DFT results

Formula, Symmetry, System, Theory, Remark, Result
Σ5 (210)[001] symmetric tilt grain boundary in L12 Al3Sc, -, "strained perpendicular to the boundary plane at 0 K, in-plane lattice constants frozen, 56-site cell, smallest lateral dimension 4.1 Å, interboundary distance 13 Å, ENCUT 450 eV, strain from the clean-bicrystal length", r²SCAN, -, most-stretched Al–Al bond length at 0% strain 2.60 Å; largest void radius at 0% strain (measured to the nearest nucleus) 2.3 Å
substitutional Ga solute at the (221)[1-10] Σ9 symmetric tilt grain boundary of fcc Al, -, "0.48 nm² of boundary per Ga atom, tensile test along the boundary normal at T = 0 K, in-plane lattice constants held fixed, 80-site bicrystal, shortest in-plane dimension 5.6 Å, boundary separation 14 Å, zero strain at the length of the solute-free bicrystal", r²SCAN, "a rearranged structure's, as it gave way in part first, so it may depend much on the loading steps", "Al–Al separation of the most stretched neighbour pair at the critical strain (peak stress) 4.22 Å; largest pore radius at the highest stress, measured to nuclear positions 2.4 Å; maximum lateral displacement between neighbouring atoms at peak stress 0.6 Å"
Ti2AlN, P6_3/mmc, "MAX-phase structure under uniaxial tensile stress along [2-1-10], lateral and shear stresses relaxed to zero", r²SCAN, past the first instability in r2SCAN, bond length d of the most stretched Al–Al pair at a tensile strain of 20% 3.571 Å; bond length d of the most stretched Al–Al pair at a tensile strain of 22.5% 3.646 Å; bond length d of the most stretched Al–Al pair at a tensile strain of 25% 3.720 Å; bond length d of the most stretched Al–Al pair at a tensile strain of 26.2% 3.757 Å